Computed values

## monoclinic Au-In-Sn compound Au$_6$InSn$_2$ (No. 12)
DFT-PBEsol results
shortest In–neighbor distance in the first coordination shell: 2.834 Å
distance from indium to the furthest atom in its first coordination sphere: 2.914 Å

## In2PbFeCl6 (R-3), -0.8% uniaxial strain along [11-20]
DFT-PBEsol results
remark: doubtful: the cell may not be fully relaxed
shortest In–neighbor distance in the first coordination shell: 3.112 Å
distance from indium to the furthest atom in its first coordination sphere: 3.182 Å
avg. transverse strain ε$_T$: 0.408 %

## monoclinic In$_2$HfSiO$_7$ (No. 8)
DFT-HSE06 results
shortest In–neighbor distance in the first coordination shell: 2.041 Å
distance from indium to the furthest atom in its first coordination sphere: 2.486 Å

## monoclinic Ba-Sn-In compound Ba$_2$SnIn (No. 8)
DFT-r2SCAN results
shortest In–neighbor distance in the first coordination shell: 2.949 Å
distance from indium to the furthest atom in its first coordination sphere: 2.949 Å

## Ag3Au3In2 (C2)
DFT-r2SCAN results
shortest In–neighbor distance in the first coordination shell: 2.905 Å
distance from indium to the furthest atom in its first coordination sphere: 3.006 Å

## monoclinic Cu$_2$In$_2$S$_3$Te (No. 5)
DFT-HSE06 results
shortest In–neighbor distance in the first coordination shell: 2.490 Å
distance from indium to the furthest atom in its first coordination sphere: 2.747 Å

## monoclinic Fe-In compound Fe$_3$In$_4$ (No. 12)
DFT-PBEsol results
shortest In–neighbor distance in the first coordination shell: 2.594 Å
distance from indium to the furthest atom in its first coordination sphere: 2.891 Å